First-principles data

## MgNiN (P42/mmc)
DFT (r2SCAN) results
net moment: 0.33 μB per atom

## CdTe5Zn4 (P3m1)
r²SCAN+rVV10 results
density: 5.73 g/cm³
energy above competing phases: 18 meV/atom
cohesive energy: 2.57 eV/atom

## Cu27Se16 (P2), (10-1) surface
DFT (r2SCAN) results
surface energy: 0.34 J/m²

## CoNiSn (P63/mmc)
DFT (r2SCAN) results
energy of formation: 0.02 eV per atom

## β-Li3O4V
r²SCAN+U results
bulk modulus: 70 GPa

## Ge9Hf2O24Pb (P-31m)
DFT (r2SCAN) results
volume: 10.1 Å³ per atom

## Al2NY6 (Fm-3m)
DFT (r2SCAN) results
volume: 24.6 Å³ per atom

## CaF4La2O2 (I4/mmm)
r²SCAN+rVV10 results
calculated band gap: 4.97 eV